{"formula": "Ru(0001) with one fcc-bound H atom per top-layer Ru atom", "case": "surface Ru atom (bonded to 2 H and 9 Ru, and to O of the adsorbate; level with the adsorbate-free surface's top heavy atom; one of 3 alike) beside reacted O2 (turned into HO2 (with H from the slab, on Ru)), coverage 0.99 per nm²", "xc": "r2SCAN on r2SCAN+rVV10 geometries", "remark": "other products may be lower", "net Bader charge of the ruthenium atom in the ground state [e]": 0.29, "atoms-in-molecules (AIM) charge on Ru with the core vacancy present and its charge counted [e]": -0.03, "difference between the highest and lowest initial-state Ru 3d5/2 shifts of like atoms [eV]": 0.09}
{"formula": "clean RuAl(110) surface", "case": "surface Ru atom (bonded to 6 Al and 4 Ru, and to C and O of the adsorbate; 0.1 Å above the adsorbate-free surface's top heavy atom; one of 3 alike) beside intact adsorbed dicobalt hexacarbonyl tert-butylacetylene, coverage 1.00 per nm²", "xc": "r2SCAN on r2SCAN+rVV10 geometries", "remark": "at best metastable, as a reacted form is lower", "net Bader charge of the ruthenium atom in the ground state [e]": -1.39, "atoms-in-molecules (AIM) charge on Ru with the core vacancy present and its charge counted [e]": -1.29}